First-principles data

When IrPdSi2 (Pmn21) is calculated with PET-OMat-S (machine-learned potential), the volume is 14.8 Å³ per atom.

We ran PBEsol+DMFT on NiPd3Zn4As4 (P-43m) and found that its largest lasting moment of a d shell in the paramagnet is 0.042 μB, its largest instantaneous moment of a d shell is 0.958 μB and its mass enhancement of the quasiparticles is 1.045.

When Al5PAsSb3 (Imm2) (at 3 GPa) is calculated with r2SCAN meta-GGA, the lowest optical phonon at the zone centre (negative if imaginary) is 55.92 cm⁻¹.

When SnBi4S7 (P-3m1) (+1.2% uniaxial strain along [11-20]) is calculated with rVV10, the lowest optical phonon at the zone centre (negative if imaginary) is 17.39 cm⁻¹.

When Ca3STe2 (P-3m1) (on the lattice of Sr3STe2) is calculated with GW (G₀W₀@LDA), the calculated band gap is 2.92 eV.

When calcium pyrovanadate (C2/m) is calculated with DFT (PBEsol), the volume is 14.5 Å³ per atom.

We ran HSE06 hybrid DFT on GaAl2P3 (I-4m2) (+1% biaxial strain in the (001) plane) and found that its calculated band gap is 2.20 eV.

We ran HSE06 hybrid DFT on W3S8O (Cmmm) (at 2 GPa) and found that its calculated band gap is 0.00 eV.